Compound & Case & Functional & Remark & lg(r_net / s⁻¹) per site, competing pathways excluded, T = 150 °C & lg(r_net / s⁻¹) per site, competing pathways excluded, T = 250 °C & lg(r_net / s⁻¹) per site, competing pathways excluded, T = 350 °C \\
\hline
a-SiO2 with a surface OH coverage of 4.1 per nm² & reaction O-[C3H9Si]* + Ru(EtCp)(NC4H4) → O-Ru(NC4H4)* + [C3H9Si]EtCp (Ru(EtCp)(NC4H4) = (ethylcyclopentadienyl)(pyrrolyl)ruthenium) at a full inhibitor layer of (dimethylamino)trimethylsilane (bound by SiMe3(NMe2) + H* → SiC3H9* + C2H7N; 2.8 per nm²), less one molecule per cell,, 1.45 nm² surface unit cell, gas-phase pressure of 10 Pa & transition-state theory on rev-vdW-DF2//r2SCAN+rVV10 & not checked against measurements; a higher saddle may lie on the way; from a constrained structure, not a true saddle; one patch of a glass that a learned potential made; the slab has a lower form; with estimated vibrations & -42.0 & -34.4 & -29.2 \\
bare Cu(111) & reaction Ru(tmm)(CO)3 → Ru(tmm)(CO)2* + CO* (Ru(tmm)(CO)3 = tricarbonyl(trimethylenemethane)ruthenium) at a full inhibitor layer of HCOOH (bound by HCOOH → CHO2* + ½ H2; 6.7 per nm²), 1.48 nm² cell, gas at 10 Pa & transition-state theory on rev-vdW-DF2//r2SCAN+rVV10 & not checked against measurements; a lower path may exist; from a constrained structure, not a true saddle; the inhibitors move aside, over an unknown barrier; the product can fall back, so it assumes a further step that takes 1 s; with estimated vibrations & -24.8 & -22.6 & -21.1 \\